Simulation summary

1. tetragonal MoB: HSE calculated energy gap 0.00 eV; vs expt.: band gap 0 eV (α, metallic, no gap)
2. Pb5SSe3Te (space group Cm), (010) surface, 4.3 Å film: HSE calculated energy gap 2.03 eV